Computed values

Calculations on monoclinic MnTl2Br2Cl2 (C2/m, No. 12) with r²SCAN+U+rVV10 yield a sizes of spin moments (with spin-orbit coupling, Mn) of 4.43 μB. With r²SCAN+rVV10, we obtain for rhombohedral PaCoTe2 (R3m, No. 160) a sizes of spin moments (with spin-orbit coupling, Co) of 0.57 μB and a sizes of spin moments (with spin-orbit coupling, Pa) of 0.37 μB. With r²SCAN+rVV10, we obtain for monoclinic CrBiS2 (P21/m, No. 11) a sizes of spin moments (with spin-orbit coupling, Cr) of 2.68 μB. With r²SCAN, we obtain for trirutile Ta2CrO6 (P42/mnm, No. 136) a sizes of spin moments (with spin-orbit coupling, Cr) of 2.47 μB.